DFT results

When Ca on Hf's site in HfB2 (P6/mmm) is calculated with optB86b-vdW on r2SCAN geometries (remark: not checked against measurements; may not be converged with the cell's size), the defect formation energy of dissolved Ca, chemical potentials fixed by bulk Ca and bulk Hf is 2.29 eV.
We ran transition-state theory on rev-vdW-DF2//r2SCAN+rVV10 on the reaction Zr-O-H* + Ti(OMe)4 → Zr-O-Ti(OMe)3* + MeOH (next cycle's ligand exchange; following O-H* + ZrCl4 → O-ZrCl3* + HCl and then O-ZrCl3* + H2O → O-ZrCl2(OH)* + HCl and then O-ZrCl2(OH)* + H2O → O-ZrCl(OH)2* + HCl and then O-ZrCl(OH)2* + H2O → O-Zr(OH)3* + HCl; the grafted Zr is bonded to one O and one OH of the surface) on (101)-oriented alpha-cristobalite SiO2 with a silanol number of 4.9 OH/nm2 (all single silanols) (in-plane supercell area of 1.63 nm²) (remark: r2SCAN+rVV10 missed its lab check on barriers; the products lie above the transition state) and found that its base-10 logarithm of the forward reaction rate constant (s⁻¹) from the adsorbed complex at 100 °C is 4.0, its base-10 logarithm of the forward reaction rate constant (s⁻¹) from the adsorbed complex at 200 °C is 5.9, its base-10 logarithm of the forward reaction rate constant (s⁻¹) from the adsorbed complex at 300 °C is 7.2 and its base-10 logarithm of the forward reaction rate constant (s⁻¹) from the adsorbed complex at 400 °C is 8.1.
We ran r2SCAN on HSE06 geometries on Mg on C's site next to Sn on C's site in C (Fd-3m) (charge -1, spin 1/2, about C1 symmetry, nucleus: C with 3 C at 1.43 to 1.55 Å and 1 Mg at 1.82 Å, with the most spin) and found that its Voronoi spin population of the atom is 0.382 electrons.
We ran LDA on Zn0.67Mg0.33O in the NaCl (B1) structure containing 16.7% calcium on the metal sites (zero stress, one Zn24Mg16Ca8O48 special quasirandom structure (SQS)) (remark: the same calculation in r2SCAN+rVV10 missed its lab check) and found that its ΔE relative to wurtzite is -23.4 meV per formula unit.